Simulation summary

Crystal  Space group  Case  Functional  Remark  Result
rhombohedral LaAlO$_3$  -  +2.25% [11-20] uniaxial strain, lateral dimensions fixed  DFT-PBEsol  doubtful  hole mass (harmonic mean over directions) 1.059 m_e
hexagonal Cs$_2$Zn$_2$Cl$_3$Br$_3$  P-6m2, No. 187  +2.4% biaxial strain parallel to (10-10)  DFT-PBE  -  hole mass (harmonic mean over directions) 1.051 m_e; energy relative to the unstrained cell 3.165 meV/atom; mean in-plane stress, positive in tension 0.724 GPa
tetragonal Cs$_2$SnPbI$_6$  P4/m, No. 83  -  DFT-PBEsol  -  hole mass (harmonic mean over directions) 0.153 m_e
monoclinic Ge$_2$SiN$_4$  Cc, No. 9  +3% biaxial strain in (100), no Poisson relaxation  DFT (LDA)  doubtful  hole mass (harmonic mean over directions) 1.404 m_e
hexagonal Sn$_3$Si$_3$N$_8$  P-6, No. 174  -  DFT (r2SCAN)  doubtful  hole mass (harmonic mean over directions) 1.525 m_e
triclinic Sc$_2$AlGaN$_4$  P-1, No. 2  ordered P-1 structure with 80% unlike-atom pairs  AM05  -  hole mass (harmonic mean over directions) 0.401 m_e; energy relative to the Cm order 3.264 meV/atom
WSSe  -  sheet  DFT (r2SCAN)  doubtful  hole mass (harmonic mean over directions) 0.434 m_e
CsReS4  I41/amd  -  DFT-PBE  -  hole mass (harmonic mean over directions) 1.103 m_e
trigonal Mo$_2$SeS$_3$  P3m1, No. 156  +1.6% biaxial strain parallel to (0001)  GFN1-xTB (tight binding)  doubtful: it relaxed to a cell whose proportions differ from the given one's by over 8%  hole mass (harmonic mean over directions) 1.210 m_e; energy relative to the unstrained cell 5.100 meV/atom; mean in-plane stress, positive in tension 2.698 GPa
cubic In$_3$BP$_4$  P-43m, No. 215  -  MS2  -  hole mass (harmonic mean over directions) 0.496 m_e
rhombohedral K$_4$HgP$_2$  R-3m, No. 166  -  DFT (r2SCAN)  doubtful  hole mass (harmonic mean over directions) 2.430 m_e
monoclinic Mg$_4$TiSnO$_8$  P2/m, No. 10  -  LDA+U  -  hole mass (harmonic mean over directions) 1.203 m_e